BaLa$_{3}$Pd (No. 221), on the lattice of BaSr3Pd
functional: HSE06
computed band gap E$_{g}$: 0.00 eV

Hf$_{2}$S$_{3}$Se$_{3}$Ti (No. 156)
functional: r²SCAN+rVV10
remark: without LO-TO splitting
highest-frequency Γ mode without LO–TO splitting: 331 1/cm

K2MgZnSTe2 (Cm)
functional: PBEsol
lowest zone-centre optic mode frequency (negative when imaginary): 57.00 1/cm
mean electronic dielectric constant ε$_{∞}$: 5.197
long-wavelength index of refraction (isotropic average): 2.280

MgSeTe$_{2}$Zn$_{2}$ (No. 44)
functional: PBEsol
total (electronic + ionic) dielectric constant: 9.9